First-principles data

La$_3$TaS$_7$ (10$\bar{1}$0) [P6$_3$]
functional: r2SCAN
VBM depth below vacuum: 5.87 eV

chopinite magnesium phosphate (100)
functional: r2SCAN
VBM depth below vacuum: 8.28 eV

inverse spinel nickel ferrite (110) [Imma]
functional: r2SCAN
VBM depth below vacuum: 4.96 eV

nickel niobate (110) [P4$_2$/mnm]
functional: r2SCAN+U
VBM depth below vacuum: 7.00 eV